| crystal | system | functional | remark | result |
|---|---|---|---|---|
| wurtzite AlN with Mg on 6.25% of the cation sites and W on 2.08% of the cation sites | stress-free, one quasi-random Al44Mg3WN48 cell, single domain | DFT (LDA) | not checked against measurements | e33 1.85 C/m2; e31 -0.67 C/m2; e15 -0.34 C/m2; piezoelectric modulus e31,f of a laterally clamped film -1.33 C/m2 |
| InN(0001)-2×2, N adatom structure, H-covered | reaction GaCH3(g) → GaCH3* (adsorption of a growth species), in-plane supercell area 1.30 nm² | HSE06-D3(BJ)//r2SCAN+rVV10 | not checked against measurements; a bond of the slab itself opens | energy of adsorption (negative when energetically favourable) -2.71 eV |